Computed values

Crystal, System, Method, Remark, Zinc–carbon bond length [Å], Minimum adsorbate–substrate bond length d(Zn–O) [Å], d_max(Zn–O_surf) [Å], Height z (z = 0 at the top heavy atom of the adsorbate-free surface) [Å]
(0001)-oriented hexagonal La2O3 with a hydroxylated surface carrying 10.0 OH sites per nm², "Zn atom (in C2H5Zn; bonded to C, and to 3 O of the surface) of the adsorbed product of the step O-H* + ZnEt2 → O-ZnEt* + C2H6, coverage 0.83 per nm²", r2SCAN+rVV10, "one of several forms of this termination; the surface is metastable, as it has a lower form; the product may have lower forms", 1.97, 1.99, 2.10, 1.1